Calculated properties

DFT-LDA gives a Pb2SeTe(11-20) slab (R-3m) (film thickness 6.8 Å) (remark: doubtful: it includes the strain energy of another functional's geometry) an E_surf of 0.69 J/m^2.

PET-MAD-S 1.6+D3(BJ) (machine-learned potential) predicts that a FeSi-type RuGe(0 0 1) slab (film thickness 7.2 Å) has an E_surf of 2.27 J/m^2.

DFT (PBEsol) predicts that an α-zirconium(0001) slab (P63/mmc) (film thickness 7.8 Å) (remark: doubtful: it includes the strain energy of another functional's geometry) has an E_surf of 1.78 J/m^2. Experimentally, Zr (α (hcp), P63/mmc) has a mean surface energy of 1.9 J/m².

DFT (PBEsol) gives an orthorhombic stannous fluoride(0 0 1) slab (film thickness 8.2 Å) an E_surf of 0.08 J/m^2.

DFT (PBEsol) predicts that a V2SeS(1 0 0) slab (Pmmn) (film thickness 6.4 Å) has an E_surf of 1.12 J/m^2.

r2SCAN meta-GGA gives an InGa2Sb3(1 0 0) slab (I-4m2) (film thickness 4.4 Å) an E_surf of 0.42 J/m^2.

SevenNet-0 (machine-learned potential) predicts that a B2 CoFe(1 1 0) slab (film thickness 7.9 Å) has an E_surf of 1.96 J/m^2.

MACE-MPA-0 (machine-learned potential) gives the (11-20) surface of CuPt-ordered Ga2AsSb (R3m) (6.4 Å film) an E_surf of 0.45 J/m^2.

DFT (PBEsol) gives the (100) surface of Ba2SnPbO6 (I4/m) (8.9 Å film) an E_surf of 0.97 J/m^2.

PET-OMAD-S (machine-learned potential) gives a TiAl2N3(0 1 0) slab (Pmmn) (film thickness 8.2 Å) an E_surf of 1.47 J/m^2.

PET-OMAD-S (machine-learned potential) gives the (001) surface of Pt (Fm-3m) (5.9 Å film) an E_surf of 2.06 J/m^2. Experiment gives Pt (Fm-3m) a mean surface energy of 2.28 J/m² (solid at melting point).

PET-OMat-S (machine-learned potential) predicts that a Zn5Se4Te(11-20) slab (R3m) (film thickness 4.0 Å) has an E_surf of 0.20 J/m^2.

DFT-LDA predicts that the (11-20) surface of InAl2N3 (P3m1) (9.8 Å film) (remark: doubtful: it includes the strain energy of another functional's geometry) has an E_surf of 1.91 J/m^2.

PET-OMat-S (machine-learned potential) predicts that a TiReSi(10-10) slab (P-62m) (film thickness 7.8 Å) has an E_surf of 2.62 J/m^2.

PET-MAD-S 1.6 (machine-learned potential) predicts that a L12 Pd3Sn(1 1 1) slab (film thickness 11.7 Å) has an E_surf of 1.28 J/m^2.

WC predicts that a fcc palladium(0 0 1) slab (film thickness 9.7 Å) (remark: doubtful: it includes the strain energy of another functional's geometry) has an E_surf of 1.90 J/m^2. In the lab, Pd (fcc, Fm-3m) shows a mean surface energy of 2.1 J/m².

DFT (PBE) gives a vacancy-ordered double perovskite cesium tellurium chloride(1 1 1) slab (Fm-3m) (film thickness 18.1 Å) an E_surf of 0.06 J/m^2.

DFT (PBE) predicts that a L11 PtPd(11-20) slab (film thickness 5.5 Å) (remark: doubtful: it includes the strain energy of another functional's geometry) has an E_surf of 1.80 J/m^2.

DFT-LDA predicts that a W3Mn(0001) slab (R-3m) (film thickness 3.6 Å) has an E_surf of 3.53 J/m^2.

DFT (PBE) predicts that the (11-20) surface of Ga3Al2PAs4 (R3m) (8.1 Å film) has an E_surf of 0.63 J/m^2.

DFT (PBE) predicts that a CdZn2O3(1 0 0) slab (C2) (film thickness 10.2 Å) has an E_surf of 0.77 J/m^2.

r2SCAN meta-GGA predicts that a CuPt-ordered GaAlAs2(11-20) slab (film thickness 6.0 Å) has an E_surf of 0.84 J/m^2.

DFT (PBE) predicts that the (001) surface of RuNiGe2 (P21) (9.5 Å film) (remark: doubtful: it includes the strain energy of another functional's geometry) has an E_surf of 1.80 J/m^2.

PBE+D3(BJ) gives a cubic silver(I) oxide(1 1 1) slab (Pn-3m) (film thickness 5.4 Å) (remark: doubtful: it includes the strain energy of another functional's geometry) an E_surf of 0.74 J/m^2.

PET-MAD-S 1.6 (machine-learned potential) predicts that the (100) surface of TaNbCTe (Imm2) (6.4 Å film) has an E_surf of 0.95 J/m^2.

PET-OMat-S (machine-learned potential) gives the (11-20) surface of Mg2NiZnSn2 (R3m) (6.5 Å film) an E_surf of 0.80 J/m^2.

PET-OMAD-S (machine-learned potential) gives a NaCl-type tin monoselenide(1 1 0) slab (film thickness 8.4 Å) an E_surf of 0.30 J/m^2.

revPBE+D3(BJ) predicts that a MgZnSSe(11-20) slab (P3m1) (film thickness 12.1 Å) (remark: doubtful: it includes the strain energy of another functional's geometry) has an E_surf of 0.59 J/m^2.

r2SCAN meta-GGA predicts that a TaNb3S8(1 0 0) slab (Cmmm) (film thickness 4.2 Å) has an E_surf of 0.81 J/m^2.

DFT (PBE) gives the (010) surface of BaPb (Cmcm) (19.4 Å film) an E_surf of 0.23 J/m^2.

r2SCAN meta-GGA gives an α-LiBi(1 1 0) slab (film thickness 11.8 Å) an E_surf of 0.34 J/m^2.

r2SCAN meta-GGA gives a body-centered cubic niobium(1 1 0) slab (film thickness 7.0 Å) (remark: doubtful: it includes the strain energy of another functional's geometry) an E_surf of 2.21 J/m^2. Measurements on Nb (Im-3m) find a mean surface energy of 2.1 J/m² (high temperature, printed temperature unit doubtful).